Compound; Symmetry; Method; Result
LuWN3; P21/m; r2SCAN; volume 15 Å³ per atom
ScPd5Sb; P4/mmm; PBEsol; "elastic constant C33 209.1 GPa; elastic constant C44 82.52 GPa; Poisson's ratio (Hill average) 0.331; longitudinal speed of sound in a polycrystal 4.897 km/s; transverse speed of sound in a polycrystal 2.463 km/s; elastic Debye temperature 321.4 K"
HfPd2Si; P63/mmc; GAM; volume 16 Å³ per atom
CuSnTe2; R-3m; PBEsol; elastic Debye temperature 217.9 K